Computed values

tetragonal Ni2RhAl (P4/mmm), with the lattice vectors of Pt2RhAl by HSE06 → density of states N(E) averaged over approximately E_F ± 0.2 eV 0.457 states/eV per atom, degree of spin polarisation around E_F -52.08 %, maximum local spin moment 0.879 Bohr magnetons
RbLiCdF6 (P312) by PBEsol (remark: doubtful: a missing or small moment may come from starting with too little spin, or none) → density of states N(E) averaged over approximately E_F ± 0.2 eV 1.106 states/eV per atom
hexagonal ordered CaCuAs0.5Sb0.5 (P-6m2), +2.4% biaxial strain parallel to (10-10), zero out-of-plane strain by r²SCAN → density of states N(E) averaged over approximately E_F ± 0.2 eV 0.123 states/eV per atom, E_strain 10.69 meV/atom, mean in-plane normal stress in the tension-positive convention 3.124 GPa
orthorhombic ordered ZrIn0.5Al0.5 (Cmmm) by PBEsol → density of states N(E) averaged over approximately E_F ± 0.2 eV 0.721 states/eV per atom, average Fermi velocity 4.066 10⁵ m/s, Hill shear modulus 54.14 GPa, VRH-averaged elastic modulus E 139.2 GPa, Drude plasma energy ħω_p averaged over directions 4.825 eV, orientationally averaged ρλ figure of merit 11.22 10⁻¹⁶ Ω m²
monoclinic CuAl3 (P2/c) by r²SCAN → density of states N(E) averaged over approximately E_F ± 0.2 eV 0.328 states/eV per atom
tetragonal CaIrCoSi2 (I-4m2) by optB88-vdW → density of states N(E) averaged over approximately E_F ± 0.2 eV 0.355 states/eV per atom
Zr2Si3C4Ge (I-4m2) by TM → density of states N(E) averaged over approximately E_F ± 0.2 eV 0.161 states/eV per atom
SrCaGa (P4/nmm) by r²SCAN+D3(BJ) → density of states N(E) averaged over approximately E_F ± 0.2 eV 0.998 states/eV per atom